Sc3Zn2Ga (P-3m1), +1.6% biaxial strain in the (0001) plane | BLYP | calculated band gap 0.00 eV
NiPd3In2 (P-3m1), on the lattice of NiCu3In2 | PET-OMat-S (machine-learned potential) | lowest zone-center optical phonon frequency (negative if imaginary) 84.88 cm^-1
In2PSb (C2/m) | GGA-PBEsol | average DOS within approximately ±0.2 eV of the Fermi level 0.477 states/eV per atom | avg. Fermi velocity v_F 7.846 10⁵ m/s | shear modulus (VRH average) 22.99 GPa | modulus of elasticity (Hill average) 61.83 GPa | ν_VRH 0.345 | polycrystalline P-wave velocity 3.817 km/s
HfTiSe4 (C2/m) | rVV10 | lowest zone-center optical phonon frequency (negative if imaginary) -94.87 cm^-1